Simulation summary

Formula	Case	Theory	Remark	Gibbs free energy change for forming the third intermediate (adduct) from the isolated reactants at 25 °C [kJ mol⁻¹]	Gibbs free energy of the product complex relative to the separated reactants at 25 °C [kJ mol⁻¹]
the aqueous cleavage of the Si-N bond of Si(NH2)(OH)2-N(SiH3)2 (a cluster model of silicon nitride) by H2F3⁻	3 further explicit waters, etchant at 1 mol/L, associative path	r2SCAN-D4/SMD//B3LYP-D4	this method missed its lab check	-41.4	-80.9